| Compound | Symmetry | System | Method | Remark | Result |
|---|---|---|---|---|---|
| Ni9ZnSb2 | P4/mmm | - | r2SCAN | - | elastic stiffness constant C13 149.2 GPa; elastic stiffness constant C33 254.9 GPa; elastic stiffness constant C44 106.7 GPa; maximum spin magnetic moment on a single atom 0.531 μB; Poisson's ratio (Voigt–Reuss–Hill average) 0.302; longitudinal wave velocity of the polycrystalline aggregate 5.601 km s⁻¹ |
| Ti4C2TeSe | P-6m2 | - | r2SCAN | - | calculated band-gap energy 0.00 eV |
| Pb4Mg2Se5Te | P-3m1 | biaxial ε_∥ = -1.2%, (11-20) plane | HSE06 | - | strain along the (11-20) plane normal 1.026 % |
| Pb4Sn3Te7 | R3m | - | PBEsol | - | calculated band-gap energy 0.28 eV |
| La3Cu2Zn4 | C2/m | - | r²SCAN+D3(BJ)-ATM | - | electronic density of states near the Fermi level (within about 0.2 eV) 0.769 states/eV per atom |
| Nd2MnIr4As3 | P-4m2 | - | HSE06 | - | volume per atom 18.0 Å³/atom |
| Mg4CdSnS6 | P2/m | same cell size and shape as Mg4CdZnS6 | HSE06 | - | calculated band-gap energy 1.11 eV |
| Co5Mo3 | P4/mmm | - | SevenNet-l3i5 (machine-learned potential) | not the ground state; doubtful: it relaxed to a cell whose proportions differ from the given one's by over 8% | ΔE_f 0.01 eV atom⁻¹ |
| C7H11NO4 | P21 | at 2 GPa | r²SCAN+D3(BJ) | doubtful | electron effective mass 3.92 m_e |
| Ba2RuZnO6 | Fm-3m | - | HSE06 | not the ground state | volume per atom 13.1 Å³/atom |
| C5H4O3 | P21/c | at 4 GPa | DD-PBE0 | - | calculated band-gap energy 5.82 eV |
| Zn2SSe | I-42d | - | AM05 | - | calculated band-gap energy 1.90 eV |